PET-MAD-S 1.6 (machine-learned potential) run on La3Ni4Si4 in Immm, -0.5% biaxial strain in the (001) plane finished: energy relative to the unstrained cell = 0.397 meV/atom, mean in-plane stress, positive in tension = -0.692 GPa